Computed values

Task: estimate the r2SCAN with HSE06 band edges result for a hydrogen vacancy defect in Sr2(NO3)(OH)3 [P-62m, hexagonal].
Answer: (1+/0) charge transition level above the VBM 1.05 eV, (1+/0) charge transition level below the CBM 3.70 eV, (0/1-) charge transition level above the VBM 2.97 eV and (0/1-) charge transition level below the CBM 1.77 eV

Task: estimate the r2SCAN with HSE06 band edges result for an aluminum interstitial in CuAu-I Ga0.5Al0.5As (remark: further charges may be stable).
Answer: (3+/1+) charge transition level above the VBM 0.29 eV and (3+/1+) charge transition level below the CBM 1.56 eV

Task: estimate the r2SCAN with HSE06 band edges result for manganese substituting for zinc in Zn2GaPN4 [I-4, tetragonal] (2a site at (0, 0, 0)).
Answer: (3+/2+) charge transition level above the VBM 0.07 eV, (2+/1+) charge transition level above the VBM 0.45 eV, (2+/1+) charge transition level below the CBM 3.43 eV, (1+/0) charge transition level above the VBM 1.02 eV and (1+/0) charge transition level below the CBM 2.86 eV

Task: estimate the hybrid DFT (HSE06) result for a germanium vacancy defect in MgGeSb2 [I-42d, tetragonal] (remark: further charges may be stable).
Answer: (0/2-) charge transition level above the VBM 0.76 eV and (0/2-) charge transition level below the CBM 0.24 eV

Q: What does DD-RSH-CAM give for titanium substituting for aluminum in zinc-blende aluminum arsenide?
A: The (1+/0) charge transition level above the VBM is 0.53 eV, the (1+/0) charge transition level below the CBM is 1.71 eV, the (0/1-) charge transition level above the VBM is 1.76 eV and the (0/1-) charge transition level below the CBM is 0.49 eV.

Q: What does DD-RSH-CAM give for a lutetium interstitial in Lu6WO12 [R-3, rhombohedral] (remark: further charges may be stable)?
A: The (2+/1+) charge transition level above the VBM is 3.93 eV and the (2+/1+) charge transition level below the CBM is 1.64 eV.

Q: What does DFT (r2SCAN) give for Ni on Si's site in amorphous Si3N4 (mean over sites) (remark: the same calculation in HSE06 failed its lab check in oxides; a learned potential made the glass)?
A: The (0/1-) charge transition level above the VBM is 0.30 eV, the (1-/2-) charge transition level above the VBM is 1.39 eV and the (2-/3-) charge transition level above the VBM is 2.95 eV.

Task: estimate the r2SCAN with HSE06 band edges result for Al on Ge's site in AgAlGe2O6 [C2/c] (remark: further charges may be stable).
Answer: (0/1-) charge transition level above the VBM 1.33 eV and (0/1-) charge transition level below the CBM 1.91 eV

Task: estimate the r2SCAN with HSE06 band edges result for Si on Zr's site in monoclinic ZrO2 [P21/c] (remark: further charges may be stable).
Answer: (4+/2+) charge transition level above the VBM 0.66 eV and (4+/2+) charge transition level below the CBM 4.55 eV

Q: What does hybrid DFT (HSE06) give for a defect pair of an oxygen vacancy defect and an oxygen vacancy defect in rhombohedral lanthanum aluminum oxide?
A: The (4+/2+) charge transition level above the VBM is 3.40 eV, the (4+/2+) charge transition level below the CBM is 2.06 eV, the (2+/1+) charge transition level above the VBM is 3.66 eV, the (2+/1+) charge transition level below the CBM is 1.80 eV, the (1+/0) charge transition level above the VBM is 3.94 eV and the (1+/0) charge transition level below the CBM is 1.52 eV.

Q: What does r2SCAN with HSE06 band edges give for Fe on Sr's site in rock-salt SrO [Fm-3m]?
A: The (3+/2+) charge transition level above the VBM is 0.15 eV.

Q: What does r2SCAN with HSE06 band edges give for tungsten substituting for antimony in Sr3Ga3SbSi2O14 [P321, trigonal]?
A: The (1+/0) charge transition level above the VBM is 4.32 eV, the (1+/0) charge transition level below the CBM is 1.19 eV and the (0/1-) charge transition level below the CBM is 0.36 eV.

Task: estimate the hybrid DFT (HSE06) result for carbon at an interstitial site in diamond cubic silicon [Fd-3m, cubic].
Answer: (1+/0) charge transition level above the VBM 0.35 eV, (1+/0) charge transition level below the CBM 0.80 eV, (0/1-) charge transition level above the VBM 0.96 eV and (0/1-) charge transition level below the CBM 0.19 eV
Experimentally, Si (Fd-3m) has a defect level above the valence band of 0.27 eV (for C, interstitial, donor, (+/0)), a defect level below the conduction band of 0.9 eV (for C, donor (+/0), interstitial), a defect level above the valence band of 1 eV (for C, acceptor (0/-), interstitial) and a defect level below the conduction band of 0.1 eV (for C, interstitial C, acceptor).

Q: What does hybrid DFT (HSE06) give for oxygen substituting for antimony in ordered GaSb0.75As0.25 [I-42m, tetragonal] (crystallographic site 4d, (x, y, z) = (0, 0.5, 0.25))?
A: The (1+/1-) charge transition level above the VBM is 0.24 eV and the (1+/1-) charge transition level below the CBM is 0.63 eV.

Q: What does hybrid DFT (HSE06) give for Zn vacancy in Ag2ZnSnS4 [I-42m]?
A: The (1+/0) charge transition level above the VBM is 0.04 eV and the (1+/0) charge transition level below the CBM is 1.30 eV.

Task: estimate the DD-RSH-CAM result for an oxygen vacancy defect in CsCdP3O9 [Pnma, orthorhombic] (Wyck. 4c, x/a = 0.36, y/b = 0.25, z/c = 0.57) (remark: further charges may be stable).
Answer: (2+/0) charge transition level above the VBM 4.33 eV and (2+/0) charge transition level below the CBM 5.22 eV

Task: estimate the r2SCAN+rVV10 with HSE06 band edges result for Mn on Sc's site in Sr3ScP3 [P21/c] (remark: further charges may be stable).
Answer: (1+/0) charge transition level above the VBM 0.68 eV, (1+/0) charge transition level below the CBM 1.67 eV, (0/1-) charge transition level above the VBM 1.06 eV and (0/1-) charge transition level below the CBM 1.29 eV

Task: estimate the r2SCAN+rVV10 with HSE06 band edges result for niobium substituting for tellurium in tellurium dioxide [C2/c, monoclinic] (remark: further charges may be stable).
Answer: (1+/1-) charge transition level above the VBM 1.85 eV and (1+/1-) charge transition level below the CBM 1.92 eV

Task: estimate the r2SCAN with HSE06 band edges result for manganese substituting for arsenic in PbAs2O6 [P-31m, trigonal] (remark: further charges may be stable).
Answer: (0/1-) charge transition level above the VBM 0.39 eV and (0/1-) charge transition level below the CBM 3.47 eV

Task: estimate the r2SCAN with HSE06 band edges result for Mn on As's site in As2O5 [P212121] (site 4a at 0.12 0.03 0.28).
Answer: (2+/1+) charge transition level above the VBM 0.61 eV, (2+/1+) charge transition level below the CBM 3.16 eV, (1+/0) charge transition level above the VBM 1.41 eV and (1+/0) charge transition level below the CBM 2.36 eV

Task: estimate the r2SCAN+rVV10 with HSE06 band edges result for a sulfur interstitial in ordered ZnTe0.8S0.2 [Imm2, orthorhombic] (remark: further charges may be stable).
Answer: (0/2-) charge transition level above the VBM 1.50 eV and (0/2-) charge transition level below the CBM 0.47 eV

Task: estimate the DFT (r2SCAN) result for Cl on O's site next to La on Al's site in α-Al2O3 [R-3c] (remark: Cl_O–La_Al(-1) is lower with its parts further apart; the host may rearrange around Cl_O–La_Al(-1)).
Answer: (1+/1-) charge transition level above the VBM 7.13 eV

Task: estimate the r2SCAN with HSE06 band edges result for Mn on Ga's site in AgGa3As2Se2 [P-4m2] (site 2f at 0.5 0.5 0.26).
Answer: (0/1-) charge transition level above the VBM 0.29 eV and (0/1-) charge transition level below the CBM 0.65 eV

Task: estimate the hybrid DFT (HSE06) result for a selenium vacancy defect in In2GeSe [I-42d, tetragonal] (remark: further charges may be stable).
Answer: (2+/0) charge transition level above the VBM 0.39 eV and (2+/0) charge transition level below the CBM 0.09 eV